Simulation summary

Within HSE06 + SOC, p-type carriers in Na4Ti5O12 (C2/m) is found to have a S at carrier concentration 1e+18 cm⁻³ and T = 300 K of 713 μV/K, a S at carrier concentration 1e+19 cm⁻³ and T = 300 K of 515 μV/K, a S at carrier concentration 1e+20 cm⁻³ and T = 300 K of 316 μV/K and a S at carrier concentration 1e+21 cm⁻³ and T = 300 K of 117 μV/K. P-type carriers in Ba3Mg2Cu2Sb4 (P-3m1) was studied in HSE06 + SOC, where its S at carrier concentration 1e+18 cm⁻³ and T = 300 K equals 313 μV/K, its S at carrier concentration 1e+19 cm⁻³ and T = 300 K equals 136 μV/K and its S at carrier concentration 1e+20 cm⁻³ and T = 300 K equals 35 μV/K. Within HSE06 + SOC, holes in CaMoO4 (I41/amd) (remark: The holes are so heavy that they may hop rather than move in bands, which the calculation assumes) is found to have a S at carrier concentration 1e+18 cm⁻³ and T = 300 K of 778 μV/K, a S at carrier concentration 1e+19 cm⁻³ and T = 300 K of 580 μV/K, a S at carrier concentration 1e+20 cm⁻³ and T = 300 K of 382 μV/K and a S at carrier concentration 1e+21 cm⁻³ and T = 300 K of 192 μV/K. Within r2SCAN + SOC, holes in CeTi2O6 (C2/c) is found to have a S at carrier concentration 1e+18 cm⁻³ and T = 300 K of 722 μV/K, a S at carrier concentration 1e+19 cm⁻³ and T = 300 K of 524 μV/K, a S at carrier concentration 1e+20 cm⁻³ and T = 300 K of 328 μV/K and a S at carrier concentration 1e+21 cm⁻³ and T = 300 K of 152 μV/K. Within r2SCAN + SOC, p-type carriers in beta-silver metavanadate (Cm) (remark: The holes are so heavy that they may hop rather than move in bands, which the calculation assumes) is found to have a S at carrier concentration 1e+18 cm⁻³ and T = 300 K of 763 μV/K, a S at carrier concentration 1e+19 cm⁻³ and T = 300 K of 564 μV/K, a S at carrier concentration 1e+20 cm⁻³ and T = 300 K of 365 μV/K and a S at carrier concentration 1e+21 cm⁻³ and T = 300 K of 159 μV/K. P-type carriers in Mg4CdS5 (I-4m2) was studied in HSE06 + SOC, where its S at carrier concentration 1e+18 cm⁻³ and T = 300 K equals 660 μV/K, its S at carrier concentration 1e+19 cm⁻³ and T = 300 K equals 462 μV/K, its S at carrier concentration 1e+20 cm⁻³ and T = 300 K equals 270 μV/K and its S at carrier concentration 1e+21 cm⁻³ and T = 300 K equals 92 μV/K. Within r2SCAN + SOC, n-type carriers in La2MgPdO6 (P21/c) is found to have a S at carrier concentration 1e+18 cm⁻³ and T = 300 K of -661 μV/K, a S at carrier concentration 1e+19 cm⁻³ and T = 300 K of -463 μV/K, a S at carrier concentration 1e+20 cm⁻³ and T = 300 K of -270 μV/K and a S at carrier concentration 1e+21 cm⁻³ and T = 300 K of -105 μV/K. Within r2SCAN + SOC, n-type carriers in rubidium cadmium bromide (Pnma) is found to have a S at carrier concentration 1e+18 cm⁻³ and T = 300 K of -361 μV/K, a S at carrier concentration 1e+19 cm⁻³ and T = 300 K of -175 μV/K and a S at carrier concentration 1e+20 cm⁻³ and T = 300 K of -52 μV/K. Within HSE06 + SOC, holes in Zr3Pd4Bi2Sb2 (I-42m) is found to have a S at carrier concentration 1e+18 cm⁻³ and T = 300 K of 553 μV/K, a S at carrier concentration 1e+19 cm⁻³ and T = 300 K of 357 μV/K, a S at carrier concentration 1e+20 cm⁻³ and T = 300 K of 179 μV/K and a S at carrier concentration 1e+21 cm⁻³ and T = 300 K of 66 μV/K. Within r2SCAN + SOC, n-type carriers in SrLa2Se4 (I-42d) is found to have a S at carrier concentration 1e+18 cm⁻³ and T = 300 K of -476 μV/K, a S at carrier concentration 1e+19 cm⁻³ and T = 300 K of -287 μV/K, a S at carrier concentration 1e+20 cm⁻³ and T = 300 K of -151 μV/K and a S at carrier concentration 1e+21 cm⁻³ and T = 300 K of -98 μV/K. Within HSE06 + SOC, p-type carriers in LiYSiO4 (P21/c) is found to have a S at carrier concentration 1e+18 cm⁻³ and T = 300 K of 618 μV/K, a S at carrier concentration 1e+19 cm⁻³ and T = 300 K of 421 μV/K, a S at carrier concentration 1e+20 cm⁻³ and T = 300 K of 229 μV/K and a S at carrier concentration 1e+21 cm⁻³ and T = 300 K of 80 μV/K. N-type carriers in Ag2GeS3 (Imm2) was studied in HSE06 + SOC, where its S at carrier concentration 1e+18 cm⁻³ and T = 300 K equals -292 μV/K, its S at carrier concentration 1e+19 cm⁻³ and T = 300 K equals -122 μV/K and its S at carrier concentration 1e+20 cm⁻³ and T = 300 K equals -46 μV/K. Within HSE06 + SOC, n-type carriers in strontium hexafluorogermanate (R-3) is found to have a S at carrier concentration 1e+18 cm⁻³ and T = 300 K of -430 μV/K, a S at carrier concentration 1e+19 cm⁻³ and T = 300 K of -237 μV/K and a S at carrier concentration 1e+20 cm⁻³ and T = 300 K of -82 μV/K. Within r2SCAN + SOC, n-type carriers in Ga2P3O9F3 (P63/m) is found to have a S at carrier concentration 1e+18 cm⁻³ and T = 300 K of -417 μV/K, a S at carrier concentration 1e+19 cm⁻³ and T = 300 K of -226 μV/K and a S at carrier concentration 1e+20 cm⁻³ and T = 300 K of -75 μV/K. N-type carriers in aluminium chloride (C2/m) was studied in HSE06 + SOC, where its S at carrier concentration 1e+18 cm⁻³ and T = 300 K equals -561 μV/K, its S at carrier concentration 1e+19 cm⁻³ and T = 300 K equals -364 μV/K, its S at carrier concentration 1e+20 cm⁻³ and T = 300 K equals -182 μV/K and its S at carrier concentration 1e+21 cm⁻³ and T = 300 K equals -66 μV/K. N-type carriers in rubidium tetracyanoplatinate (Imma) was studied in r2SCAN + SOC, where its S at carrier concentration 1e+18 cm⁻³ and T = 300 K equals -486 μV/K, its S at carrier concentration 1e+19 cm⁻³ and T = 300 K equals -292 μV/K, its S at carrier concentration 1e+20 cm⁻³ and T = 300 K equals -131 μV/K and its S at carrier concentration 1e+21 cm⁻³ and T = 300 K equals -30 μV/K. Within HSE06 + SOC, electrons in RbCu2Br3 (Cmcm) is found to have a S at carrier concentration 1e+18 cm⁻³ and T = 300 K of -346 μV/K, a S at carrier concentration 1e+19 cm⁻³ and T = 300 K of -163 μV/K and a S at carrier concentration 1e+20 cm⁻³ and T = 300 K of -45 μV/K. N-type carriers in Sr2RhTaO6 (I4/m) was studied in r2SCAN + SOC, where its S at carrier concentration 1e+18 cm⁻³ and T = 300 K equals -552 μV/K, its S at carrier concentration 1e+19 cm⁻³ and T = 300 K equals -354 μV/K, its S at carrier concentration 1e+20 cm⁻³ and T = 300 K equals -160 μV/K and its S at carrier concentration 1e+21 cm⁻³ and T = 300 K equals -58 μV/K. P-type carriers in Ba3Hf2O7 (I4/mmm) was studied in HSE06 + SOC, where its S at carrier concentration 1e+18 cm⁻³ and T = 300 K equals 747 μV/K, its S at carrier concentration 1e+19 cm⁻³ and T = 300 K equals 549 μV/K, its S at carrier concentration 1e+20 cm⁻³ and T = 300 K equals 352 μV/K and its S at carrier concentration 1e+21 cm⁻³ and T = 300 K equals 169 μV/K. N-type carriers in BaAg2GeSe4 (I222) was studied in r2SCAN + SOC (remark: The undoped crystal's own electrons and holes change the coefficient by 10 μV/K or more up to 10¹⁸ per cm³ at 600 K and up to 10¹⁹ at 900 K, and the second set's often at heavier doping and lower temperature too. Those values hang on the gap, and on giving electrons and holes the same relaxation time. r2SCAN usually makes a gap too narrow. HSE06 gives these bands a gap of 0.93 eV), where its S at carrier concentration 1e+18 cm⁻³ and T = 300 K equals -396 μV/K, its S at carrier concentration 1e+19 cm⁻³ and T = 300 K equals -209 μV/K, its S at carrier concentration 1e+20 cm⁻³ and T = 300 K equals -80 μV/K and its S at carrier concentration 1e+21 cm⁻³ and T = 300 K equals -39 μV/K. N-type carriers in matlockite-type praseodymium oxychloride was studied in HSE06, where its S at carrier concentration 1e+18 cm⁻³ and T = 300 K equals -407 μV/K, its S at carrier concentration 1e+19 cm⁻³ and T = 300 K equals -216 μV/K and its S at carrier concentration 1e+20 cm⁻³ and T = 300 K equals -70 μV/K. Within HSE06 + SOC, n-type carriers in Zr3Ni4Bi2Sb2 (I-42m) is found to have a S at carrier concentration 1e+18 cm⁻³ and T = 300 K of -503 μV/K, a S at carrier concentration 1e+19 cm⁻³ and T = 300 K of -312 μV/K, a S at carrier concentration 1e+20 cm⁻³ and T = 300 K of -145 μV/K and a S at carrier concentration 1e+21 cm⁻³ and T = 300 K of -50 μV/K. N-type carriers in Be2Si2AsP3 (C2) was studied in HSE06 + SOC, where its S at carrier concentration 1e+18 cm⁻³ and T = 300 K equals -383 μV/K, its S at carrier concentration 1e+19 cm⁻³ and T = 300 K equals -202 μV/K, its S at carrier concentration 1e+20 cm⁻³ and T = 300 K equals -93 μV/K and its S at carrier concentration 1e+21 cm⁻³ and T = 300 K equals -35 μV/K. P-type carriers in soluble anhydrite (calcium sulfate) (P6422) was studied in HSE06 + SOC, where its S at carrier concentration 1e+18 cm⁻³ and T = 300 K equals 666 μV/K, its S at carrier concentration 1e+19 cm⁻³ and T = 300 K equals 468 μV/K, its S at carrier concentration 1e+20 cm⁻³ and T = 300 K equals 274 μV/K and its S at carrier concentration 1e+21 cm⁻³ and T = 300 K equals 110 μV/K.